DFT results

Task: estimate the r2SCAN result for ordered Cu$_{2}$Zn$_{0.5}$Cd$_{0.5}$AlTe$_{4}$ (Amm2) ((001) biaxial strain, ε = -1%).
Answer: distance from Cd to its farthest first-shell neighbor 2.787 angstrom and out-of-plane strain ε$_{⊥}$ for the (001) orientation 1.314 %

Task: estimate the HSE06 result for PdCo$_{3}$Au$_{3}$In$_{5}$ (P3m1).
Answer: theoretical band gap 0.0 eV